Compound	Space group	System	Method	Remark	Result
gas-phase dissociative ionization e⁻ + LaCp2(SH) → LaCp(SH) + Cp⁺ + 2 e⁻	-	-	PBE0-D3(BJ)//ωB97X-D3(BJ)	not checked against measurements	reaction threshold energy from thermochemistry at 0 K 12.57 eV
non-crystalline Ga-Zn oxide of metal composition Ga:Zn = 1:2	-	O atom (bonded to 3 Ga; 3.81 Å from the defect) at an O vacancy (charge 0; the missing O was bonded to 2 Ga and 1 Zn; nearest metals Zn at 1.5 Å, Ga at 1.9 Å, Ga at 2.4 Å, Ga at 2.9 Å and Zn at 3.2 Å)	HSE06 on r2SCAN geometries	such values missed their lab check; a learned potential made the glass; includes a lasting rearrangement of the glass	NQCC C_Q for ¹⁷O 4.74 MHz
amorphous In-Ga oxide (In:Ga = 1:1)	-	Ga atom (bonded to 4 O; 3.31 Å from the defect) at an O vacancy holding two H (charge 0; as two H on metals; the missing O was bonded to 2 In and 2 Ga; nearest metals Ga at 2.2 Å, Ga at 2.2 Å, In at 2.3 Å, In at 2.8 Å and In at 3.4 Å)	DFT-r2SCAN	such values missed their lab check; a learned potential made the glass	C_Q(⁷¹Ga) -18.9 MHz; electric field gradient asymmetry parameter 0.62
reactant adduct of the vapor-phase abstraction step Al(C2H5)3 + Cl → Al(CH3CH)(C2H5)2 + HCl	-	doublet	r2SCAN-D4//ωB97X-D3(BJ)	not checked against measurements	enthalpy relative to the separated reactants at 298 K -265.9 kJ mol⁻¹
ordered Hf0.5Zr0.5O2	No. 7	Hf-site Mn, polar orthorhombic phase, Hf and Zr in alternate (001) planes, charge +1, spin 2, about C1 symmetry, nucleus: Zr with 7 O at 2.02 to 2.33 Å, 3.28 Å from the atom with the most spin	PBEsol on HSE06 geometries	not checked against measurements; a state with opposed spins is lower; the ground state is unsure; the sign means little, as η is near 1	quadrupolar coupling constant of ⁹¹Zr 25.8 MHz
amorphous In-Ga-Zn-O (In:Ga:Zn = 3:2:1)	-	O atom (bonded to 3 In and 1 Zn at 2.07 to 2.20 Å), defect-free, quenched sample 6	r2SCAN with semicore states	such values missed their lab check; a learned potential made the glass	NQCC C_Q for ¹⁷O 2.05 MHz
bare GaN(10-10)	-	Mo atom (bonded to 6 F, and to N of the surface) of intact adsorbed MoF6, coverage 1.01 per nm²	r2SCAN ΔSCF on r2SCAN+rVV10 geometries	not checked against measurements; less sure, as electrons probably drifted into a level that the hole pulls down; less sure for a transition metal in a compound	shift in Mo 3d5/2 core ionisation energy relative to molybdenum attached to 6 F in MoF6 gas -5.70 eV; final-state relaxation contribution to the Mo 3d5/2 chemical shift from molybdenum bonded to 6 fluorine atoms in the free MoF6 molecule -3.61 eV
bare bixbyite In2O3(111)	-	F atom (in F5Mo; bonded to Mo, and to In of the surface; F-Mo 2.07 Å, F-surface In 2.17 Å) of reacted MoF6 (split into F5MoO (with O from the slab, on In) and F (on In)), coverage 0.56 per nm²	r2SCAN+rVV10	other products may be lower	height h above the top non-H atom of the adsorbate-free slab 0.9 Å
AlN(10-10), with one OH on each top Al and one H on each top N, after adsorbing 6.5 HCl per nm²	-	0.93 nm² cell	r2SCAN+rVV10	a rebuilt layer, which a real surface needn't reach; from a provisional projection; the starting surface has a lower form	bond-averaged ICOHP before surface treatment for the retained back bonds to nitrogen of a raised surface aluminum atom binding 2 added Cl -5.42 eV; average ICOHP of the intact Al–N back bonds after modification for a lifted surface Al atom bonded to 2 added Cl -5.04 eV
the aqueous cleavage of the Si-Si bond of SiH3-SiH3 (a cluster model of silicon) by HF	-	1 further explicit water, etchant at 1 mol/L, direct path with no adduct	ωB97M-V/C-PCM//B3LYP-D4	this method missed its lab check; a structure keeps a stray imaginary mode	overall free-energy barrier ΔG‡ (25 °C, largest climb from the reactants or any earlier minimum) 173.1 kJ mol⁻¹; base-10 logarithm of the per-bond Eyring rate in s⁻¹ at 25 °C and an etchant concentration of 1 mol L⁻¹ -17.5
the reaction 4 Cu(s) + Cu(hfac)2(g) → 5 CuF2(s) + 8 C(s) + 2 CO2(g) + 2 HF(g)	-	hfac: hexafluoroacetylacetonate	optB88-vdW//rev-vdW-DF2	this method missed its lab check, putting depositions too far uphill	ΔE_elec of reaction -6.79 eV; Gibbs reaction energy at 200 °C, all gases at 1 bar each -8.75 eV; Gibbs reaction energy at 300 °C, all gases at 1 bar each -9.11 eV; Gibbs reaction energy at 400 °C, all gases at 1 bar each -9.46 eV
gaseous HfCp2	-	name: bis(cyclopentadienyl)hafnium	G0W0@ωB97X-D3(BJ)//ωB97X-D3(BJ)	not checked against measurements; a ground state's spin is unsure	EB of occupied level 1 (numbered from the HOMO, degenerate levels grouped) 5.3 eV; EB of occupied level 2 (numbered from the HOMO, degenerate levels grouped) 5.5 eV; EB of occupied level 3 (numbered from the HOMO, degenerate levels grouped) 8.5 eV; EB of occupied level 4 (numbered from the HOMO, degenerate levels grouped) 8.8 eV; EB of occupied level 5 (numbered from the HOMO, degenerate levels grouped) 9.0 eV; EB of occupied level 6 (numbered from the HOMO, degenerate levels grouped) 9.3 eV
vapor-phase protolysis Co(acac)2 + CH3OH -> Co(CH3O)(acac) + Hacac	-	Hacac: acetylacetone (enol), acac: acetylacetonate	collision-limit rate theory on ωB97M-V//ωB97X-D3(BJ)	this method missed its lab check on rates; no saddle was found, and the real rate may be far lower	log₁₀ of an upper limit to the reaction efficiency per collision at 100 °C in the high-pressure limit -15.0; log₁₀ of an upper limit to the reaction efficiency per collision at 200 °C in the high-pressure limit -11.4; log₁₀ of an upper limit to the reaction efficiency per collision at 300 °C in the high-pressure limit -9.1; log₁₀ of an upper limit to the reaction efficiency per collision at 400 °C in the high-pressure limit -7.4
thermal Ir ALD on Ir(211) (Ir(acac)3 + CH3OH)	-	doses: 10 Pa for 2 s then 100 Pa for 10 s, with 5 s purges, acac: acetylacetonate	a mean-field microkinetic model on r2SCAN+rVV10//rev-vdW-DF2 (worse than guessing on published processes)	this model missed its lab check; every site acts as a step edge in the model; the model has no sink for the precursor's carbon, so any that stays limits growth; no growth of Ir, with solid C favoured; that may be false, as this functional puts deposition too far uphill	net Ir gain per ALD cycle at a substrate temperature of 100 °C 0.00 atoms/nm²; net Ir gain per ALD cycle at a substrate temperature of 200 °C 0.00 atoms/nm²; net Ir gain per ALD cycle at a substrate temperature of 300 °C 0.00 atoms/nm²; net Ir gain per ALD cycle at a substrate temperature of 400 °C 0.00 atoms/nm²
amorphous SiO2 with 4.1 OH groups/nm²	-	N atom (in a molecule with no bond to the surface; bonded to H and 2 C; accepting an H bond from O) of intact adsorbed HNEt2, coverage 0.69 per nm²	r2SCAN+rVV10	one small patch, and a learned potential made the glass; the surface is metastable, as it has a lower form; at best metastable, as a reacted form is lower	N–H bond length 1.02 Å; N–C bond length 1.48 Å; d(H···A) of the H-bond accepted from O 1.52 Å; height h above the top non-H atom of the adsorbate-free slab -0.1 Å
IrO2	P42/mnm	Be on O's site	DFT-r2SCAN	not checked against measurements	heat of solution of beryllium (references: bulk Be, O2) 1.81 eV
monoclinic hafnia	No. 14	O-site N adjacent to Hf-site Ti, charge -1, on the O site with 4 Hf at 2.14 to 2.25 Å, atom: N with 1 Ti at 1.94 Å and 3 Hf at 2.16 to 2.25 Å, part of the defect	PBEsol ΔSCF on r2SCAN geometries	such values missed their lab check	N 1s XPS chemical shift vs. N on the O site (q = -1) 0.20 eV
Ga interstitial in a-Ti47N33O20	-	relaxed from the largest voids, mean over sites	DFT-r2SCAN	a learned potential made the glass	QTAIM charge of Ga at the saddle point of the hop with the smallest migration barrier 0.05 e; Bader volume of Ga at the saddle point of the lowest-barrier hop 17.4 Å3; magnetic moment of Ga at the saddle point of the lowest-barrier hop 0 Bohr magnetons; Ga nearest-neighbor distance in the transition state of the easiest hop 2.04 Å
SnH2(CH3)2 + SiH4 → SnH3(CH3) + SiH3CH3 (gas-phase ligand exchange)	-	-	transition-state theory with Eckart tunneling on r2SCAN-D4//ωB97X-D3(BJ)	not checked against measurements	log10 of the high-pressure-limit rate constant (cm³ molecule⁻¹ s⁻¹) at 100 °C -48.9; log10 of the high-pressure-limit rate constant (cm³ molecule⁻¹ s⁻¹) at 200 °C -41.4; log10 of the high-pressure-limit rate constant (cm³ molecule⁻¹ s⁻¹) at 300 °C -36.4; log10 of the high-pressure-limit rate constant (cm³ molecule⁻¹ s⁻¹) at 400 °C -32.9
Ni(111) (clean surface)	-	surface Ni atom (bonded to 9 Ni, and to C of the adsorbate; 0.1 Å above the adsorbate-free surface's top heavy atom) beside the adsorbed product of the step ZnEt2 → ZnEt* + Et*, coverage 1.20 per nm²	r2SCAN on r2SCAN+rVV10 geometries	the product may have lower forms	ground-state Bader charge of Ni 0.10 e; final-state Bader charge of Ni, including the core-hole charge 0.25 e; site-resolved Ni spin moment in the electronic ground state 0.59 Bohr magnetons; spin magnetic moment localised on the nickel site with the core-level vacancy present -0.02 Bohr magnetons
O_i near the SiO2/Si0.5Ge0.5(001) interface, Si0.5Ge0.5 strained to Si	-	1.9 Å into the amorphous SiO2 from interface 1, bonded to 2 Si at charge 0, Fermi level at the VBM of Si0.5Ge0.5, against O2 molecules	HISS	one site in one model; not checked against measurements	E^f (q = 0) -4.82 eV
Ta(CH3O)4(NH)* → Ta(CH3O)3(NH)* + CH3O* on the N-terminated ε-TaN(10-11) surface	-	-	harmonic transition-state theory on optB88-vdW//rev-vdW-DF2	the same calculation in rev-vdW-DF2 missed its lab check on barriers; the barrier may be too low, as DFT didn't follow the whole path	log10 of the rate constant of the forward reaction in s⁻¹ at 200 °C 12.3; log10 of the rate constant of the forward reaction in s⁻¹ at 300 °C 12.5; log10 of the rate constant of the forward reaction in s⁻¹ at 400 °C 12.6; log10 of the backward rate constant in site⁻¹ s⁻¹ at 300 °C and unit coverages 1.7
near-interfacial O vacancy in the am-Al2O3/SnO(001) heterostructure	-	2.8 Å into the SnO from interface 2, at a site bonded to 4 Sn, Fermi level at the VBM of SnO, against O2 molecules	HSE06+D3(BJ)	one site in one model; not checked against measurements	E^f (q = +1) 4.16 eV; E^f (q = 0) 4.16 eV
a single Ir adatom on Au(111) under 3% of biaxial tension	-	-	r2SCAN+rVV10	the adatom is metastable, as it's lower once it enters or rearranges the surface; functionals disagree on its spin	shortest distance to an Au atom at the most stable adsorption site 2.54 Å; vertical adatom height in the most favourable adsorption site, referenced to the clean surface's outermost atom 1.54 Å; Bader charge in the most favourable adsorption site 0.03 e; adatom spin moment magnitude (Hirshfeld) at the preferred adsorption site 1.18 Bohr magnetons